Computed values

Within MACE-MPA-0 (machine-learned potential), cubic molybdenum (Mo) (space group Im-3m, no. 229) is found to have a v_L (polycrystal) of 6.670 km s⁻¹, a v_t (polycrystal) of 3.278 km s⁻¹ and a Debye temperature from elastic constants of 438.2 K. In the lab, Mo (Im-3m) shows a longitudinal speed of sound of 6250 m/s (bcc), a transverse speed of sound of 3350 m/s (298 K) and a Debye temperature of 380 K (bcc, 298 K).
Within DFT-PBEsol, trigonal Sc5AlN6 (space group P31m, no. 157) (at the lattice parameters of In5AlN6) (remark: doubtful) is found to have a directionally averaged hole effective mass (harmonic mean) of 2.734 mₑ.
Mg2SnSe2Te (space group P3m1) (at 1.5 GPa) was studied in WC, where its calculated direct gap E_g,dir equals 1.157 eV.
orthorhombic In4PAsSb2 (space group Ama2, no. 40) was studied in MACE-MPA-0 (machine-learned potential), where its E_f equals -0.2 eV atom⁻¹.
Within PBE+rVV10L, an atomically thin sheet of WZrTiS6 is found to have an E_f of -1.1 eV atom⁻¹.
Within DFT-PBEsol, HfZr2NbO8 (space group I-42m) is found to have an E_f of -3.3 eV atom⁻¹.
Within optB88-vdW, cubic SrTiO3 (space group Pm-3m) (on the lattice of BaTiO3) is found to have a calculated direct gap E_g,dir of 2.111 eV. Experiment gives unstrained SrTiO3 (cubic perovskite, Pm-3m) a smallest direct gap of 3.75 eV (Γ-Γ).
trigonal Ga2NP (space group P-3m1, no. 164) was studied in rev-vdW-DF2, where its electronic DOS in a window of about ±0.2 eV centered on the Fermi energy equals 0.337 states/eV per atom and its average electron speed at the Fermi level equals 8.800 10⁵ m/s.
An atomically thin sheet of GeSc2Se4 (+1.5% equibiaxial in-plane strain) was studied in DFT-HSE06 (remark: doubtful), where its electron affinity equals 4.6 eV.
Within DFT (LDA), cubic Sc3LaB (space group Pm-3m, no. 221) (remark: without LO-TO splitting) is found to have an ω_max(Γ) of 444 1/cm.
Within r²SCAN+rVV10, InGaS2 (space group P63mc) is found to have a bulk modulus of 33 GPa.
Within DFT-PBEsol, monoclinic Bi5SbAs6 (space group Cm, no. 8) (at the lattice parameters of Sn5SbAs6) is found to have an electronic DOS in a window of about ±0.4 eV centered on the Fermi energy of 0.285 states/eV per atom.